compound	symmetry	system	theory	remark	average bond length at the dopant site (15 nearest neighbors) [angstrom]
La2Mg6Si3	#157	Hf_La, site fraction 1/12	DFT-r2SCAN	doubtful: the cells may differ in a second way, such as a distortion that only some of them made, so their differences needn't come from the stated change	3.422